Q: What does WC give for Mo2CoPt (#139)?
A: The calculated band gap is 0.00 eV.